When Hf3WO8 (P-4m2) is calculated with TPSS, the density of states within about 0.4 eV of the Fermi energy is 0.314 states/eV per atom.

We ran r2SCAN+SOC on CoMn (P4/mmm, no. 123) and found that its density of states within about 0.4 eV of the Fermi energy is 1.074 states/eV per atom, its highest spin magnetic moment among all atomic sites is 2.863 μB and its largest single-atom μ_orb (magnitude) is 0.054 μB.

When Pd4AgAu2 (C2) (Imm2 order) is calculated with DFT-LDA, the density of states within about 0.4 eV of the Fermi energy is 1.100 states/eV per atom.

When V₂W₂S₇Te (P3m1, no. 156) is calculated with DFT-LDA, the density of states within about 0.4 eV of the Fermi energy is 0.431 states/eV per atom, the near-E_F spin polarization is -2.86 % and the highest spin magnetic moment among all atomic sites is 0.327 μB.